Computed values

Q: What does r²SCAN give for PdScZn (space group Cmcm, orthorhombic)?
A: The interband ε2 (0.5 eV) is 51, the interband ε2 (0.75 eV) is 37, the interband ε2 (1 eV) is 31, the interband ε2 (1.25 eV) is 22, the interband ε2 (1.5 eV) is 19 and the interband ε2 (2 eV) is 11.

Q: What does r²SCAN give for In2Ni9W (space group P4/mmm, tetragonal)?
A: The interband ε2 (3 eV) is 14 and the interband ε2 (5 eV) is 7.2.

Task: estimate the r²SCAN result for Hf2RhSi2 (space group P4/mbm).
Answer: interband ε2 (3 eV) 20 and interband ε2 (5 eV) 11

Task: estimate the r²SCAN result for Sc4RuRh2Sn (space group R-3m).
Answer: interband ε2 (0.5 eV) 100, interband ε2 (0.75 eV) 64, interband ε2 (1 eV) 34, interband ε2 (1.25 eV) 19, interband ε2 (1.5 eV) 13 and interband ε2 (2 eV) 9.3